With r²SCAN+rVV10, we obtain for polar orthorhombic (Pca21) Hf0.5Zr0.5O2 with La on 6.25% of the cation sites and compensating vacancies on 1.56% of the O sites ((001) film at -2% biaxial strain, one quasi-random Hf15Zr15La2O63 cell) an effective coordination number of O of 3.3 and a mean bond length at O sites of 2.125 Å.
With r²SCAN+rVV10, we obtain for P21/c Hf0.5Zr0.5O2 with 3.12% of the cations replaced by Mg, charge-balanced by O vacancies at 1.56% site concentration (coherent with the (001) plane of the polar phase at +3% biaxial strain, in its own most stable orientation, one SQS supercell (Zr16Hf15MgO63)) an effective coordination number of O of 3.4 and a mean bond length at O sites of 2.138 Å.
With r²SCAN+rVV10, we obtain for the nonpolar Pbcn phase of Hf0.5Zr0.5O2 with 3.12% cation-site Al and 1.56% anion-site F substitution (stress-free, Zr16Hf15AlO63F SQS supercell, one configuration) an effective coordination number of O of 2.9, a mean bond length at O sites of 2.079 Å, an effective coordination number of F of 2.5 and a mean bond length at F sites of 2.176 Å.
Calculations on wurtzite ZnO co-doped with Li (25% of cation sites) and Sc (25% of cation sites) (stress-free, Zn24Li12Sc12O48 SQS supercell, one configuration) with r²SCAN+rVV10 yield an effective coordination number of O of 4.0 and a mean bond length at O sites of 1.997 Å.
With r²SCAN+rVV10, we obtain for m-phase ZrO2 (P21/c) containing germanium at 3.12% and titanium at 3.12% of all cations (stress-free, Zr30GeTiO64 SQS supercell, one configuration) an effective coordination number of O of 3.3 and a mean bond length at O sites of 2.125 Å.
Calculations on vacancy-compensated antipolar Pbca-ZrO2 (12.5 cation% Y, 6.25 cation% Ti, 3.12% of O sites vacant) (stress-free, Zr26Y4Ti2O62 SQS supercell, one configuration) with r²SCAN+rVV10 yield an effective coordination number of O of 3.3 and a mean bond length at O sites of 2.132 Å.
Calculations on tetragonal (P42/nmc) Hf0.5Zr0.5O2 with Cr on 6.25% of the cation sites and compensating vacancies on 1.56% of the O sites (stress-free, one quasi-random Hf15Zr15Cr2O63 cell) with r²SCAN+rVV10 (remark: the tetragonal cell is distorted, and is tetragonal only on average) yield an effective coordination number of O of 3.3 and a mean bond length at O sites of 2.126 Å.
Calculations on monoclinic (P21/c) ZrO2 with La on 3.12% of the cation sites, Gd on 3.12% of the cation sites and compensating vacancies on 1.56% of the O sites (stress-free, one quasi-random Zr30LaGdO63 cell) with r²SCAN+rVV10 yield an effective coordination number of O of 3.4 and a mean bond length at O sites of 2.147 Å.